Calculated properties

[r2SCAN+rVV10] alpha-cristobalite SiO2 (101) surface carrying 4.9 × 10¹⁴ NH2/cm², gain peak (mostly the twist of CH2 bonded to C and N) in the infrared difference spectrum (after less before, reacting groups only, field normal to the surface, 20 cm-1 line width) of the step N-H* + Hf(NEtMe)4 → N-Hf(NEtMe)3* + HNEtMe, simulation cell of 1.6 nm² (remark: not checked against measurements; one of several forms of this termination; the product may have lower forms): infrared intensity gained (per cell, as that of one line of the same height) = 13 km/mol
[r2SCAN+rVV10] hydroxylated m-ZrO2(-111) surface at a bridging OH coverage of 4.5 nm⁻², gain peak (mostly the symmetric C-H stretch of CH3 bonded to Si) in the infrared difference spectrum (after less before, reacting groups only, field normal to the surface, 20 cm-1 line width) of the step O-H* + SiMe3(NMe2) → O-SiMe3* + HNMe2, simulation cell of 1.3 nm² (remark: not checked against measurements; the product may have lower forms): infrared intensity gained (per cell, as that of one line of the same height) = 1.3 km/mol
[r2SCAN+rVV10] hydroxylated α-Al2O3(0001), with 15.3 bridging OH per nm², gain peak (mostly the O-H stretch of hydrogen-bonded OH bonded to two Al; the lower in wavenumber of 2 such) in the infrared difference spectrum (after less before, reacting groups only, field normal to the surface, 20 cm-1 line width) of the step O-H* + O-MoF5* → (O)2MoF4* + HF (earlier: MoF6 binds at O-H and loses F as HF), 1.4 nm² cell (remark: not checked against measurements; the product may have lower forms): infrared intensity gained (per cell, as that of one line of the same height) = 48 km/mol
[r2SCAN+rVV10] Si(100)-(2×1) with the dangling bond of each dimer atom saturated by H, gain peak (mostly the symmetric C-H stretch of CH3 bonded to Al) in the infrared difference spectrum (after less before, reacting groups only, field normal to the surface, 20 cm-1 line width) of the step Si-H* + AlMe3 → Si-AlMe2* + CH4, simulation cell of 1.2 nm² (remark: not checked against measurements; this method's intensities are noisy on Si and Ge, and weak ones by twofold or more; the product may have lower forms): infrared intensity gained (per cell, as that of one line of the same height) = 5.4 km/mol
[r2SCAN+rVV10] bare AlN(10-10), gain peak (mostly the antisymmetric C-H stretch of CH3 bonded to N; the lower in wavenumber of 2 such) in the infrared difference spectrum (after less before, reacting groups only, field normal to the surface, 20 cm-1 line width) of the step SiMe3(NMe2) → SiMe3* + NMe2*, simulation cell of 0.9 nm² (remark: not checked against measurements; the product may have lower forms): infrared intensity gained (per cell, as that of one line of the same height) = 58 km/mol
[r2SCAN+rVV10] hydroxylated (-111) surface of monoclinic HfO2 with 2.3 terminal OH/nm² and 2.3 bridging OH/nm², gain peak (mostly the O-H stretch of weakly hydrogen-bonded OH bonded to Hf; the lower in wavenumber of 2 such) in the infrared difference spectrum (after less before, reacting groups only, field normal to the surface, 20 cm-1 line width) of the step O-H* + HfI4 → O-HfI3* + HI, simulation cell of 1.3 nm² (remark: not checked against measurements; the product may have lower forms): infrared intensity gained (per cell, as that of one line of the same height) = 28 km/mol
[r2SCAN+rVV10] (0001) surface of β-Si3N4 bearing 6.0 NH2 and 6.0 NH per square nanometer, gain peak (mostly the N-H stretch of hydrogen-bonded NH2 bonded to Hf and Si) in the infrared difference spectrum (after less before, reacting groups only, field normal to the surface, 20 cm-1 line width) of the step N-H* + Hf(OMe)4 → N-Hf(OMe)3* + MeOH, simulation cell of 1.5 nm² (remark: not checked against measurements; the product may have lower forms): infrared intensity gained (per cell, as that of one line of the same height) = 29 km/mol
[r2SCAN+rVV10] (110)-oriented germanium with hydrogen surface termination outside the reaction site, gain peak (mostly the Ge-H stretch of GeH bonded to three Ge) in the infrared difference spectrum (after less before, reacting groups only, field normal to the surface, 20 cm-1 line width) of the step SiH4(g) → SiH3* + H* (at two bonded surface atoms (bare Ge and bare Ge)), simulation cell of 1.4 nm² (remark: not checked against measurements; this method's intensities are noisy on Si and Ge, and weak ones by twofold or more; the product may have lower forms): infrared intensity gained (per cell, as that of one line of the same height) = 28 km/mol